α-As2Te3 in C2/m, interstitial Pd, in the growth that favours it most, with chemical potentials relative to the elements of -1.05 eV for Pd by r2SCAN+rVV10 with HSE06 band edges (remark: a lower state may be missing; not checked against measurements) -> defect formation energy of the +4 charge state for E$_{F}$ at the valence band edge 1.19 eV, defect formation energy of the +2 charge state for E$_{F}$ at the valence band edge 1.05 eV, defect formation energy of the +1 charge state for E$_{F}$ at the valence band edge 1.11 eV, defect formation energy of the 0 charge state for E$_{F}$ at the valence band edge 1.14 eV, defect formation energy E^f for a mid-gap Fermi level 1.14 eV
monoclinic Al$_{7}$BN$_{8}$ in Cm, monoclinic, Pd substitutional on Al, ordered alloy, 4b site with 4 N nearest neighbors at an average distance of 1.90 Å, under the growth conditions most favorable for the defect, Δμ_Pd = -0.13 eV and Δμ_Al = -2.23 eV relative to the elemental phases by r2SCAN with HSE06 band edges (remark: the host itself is unstable; the chemical potentials are unsure; an unsure finite-size correction; not checked against measurements) -> defect formation energy of the +5 charge state for E$_{F}$ at the valence band edge 1.80 eV, defect formation energy of the +4 charge state for E$_{F}$ at the valence band edge 1.15 eV, defect formation energy of the -3 charge state for E$_{F}$ at the valence band edge 14.03 eV
tausonite (SrTiO$_{3}$), K interstitial, optimal growth conditions for doping, K at 0 eV on a chemical-potential scale where the pure element is 0 by r2SCAN with HSE06 band edges (remark: a lower state may be missing; not checked against measurements) -> defect formation energy of the +1 charge state for E$_{F}$ at the valence band edge 2.67 eV, defect formation energy E^f for a mid-gap Fermi level 4.33 eV
Ga7AlAs8 in F-43m, interstitial H, an ordered alloy, in the growth that favours it most, with chemical potentials relative to the elements of -0.71 eV for H by r2SCAN with HSE06 band edges (remark: a lower state may be missing; not checked against measurements) -> defect formation energy of the +1 charge state for E$_{F}$ at the valence band edge 1.38 eV, defect formation energy of the 0 charge state for E$_{F}$ at the valence band edge 2.73 eV, defect formation energy of the -1 charge state for E$_{F}$ at the valence band edge 2.98 eV, defect formation energy E^f for a mid-gap Fermi level 2.12 eV